{"compound": "uncovered W(110) vs. NH2/NH-terminated amorphous Si3N4 (4.3 and 4.3 per nm² respectively)", "system": "initial uptake of HfI4 after the inhibitor aniline (100 Pa; a layer with a one-molecule gap in each cell wherever it stays), p_precursor = 10 Pa", "method": "transition-state theory on rev-vdW-DF2//r2SCAN+rVV10 (no better than guessing on published processes)", "remark": "this method missed its lab check on sticking probabilities; first steps on ideal surfaces, not a film's selectivity; one patch of a glass that a learned potential made; the slab has a lower form; this approach missed its lab check on selectivity; uptake on Si3N4 may be too high; uptake on W(110) may be too high", "log10 of the uptake rate on W(110) over that on Si3N4 (150 °C)": 0.0, "log10 of the uptake rate on W(110) over that on Si3N4 (250 °C)": 0.0, "log10 of the uptake rate on W(110) over that on Si3N4 (350 °C)": 0.0}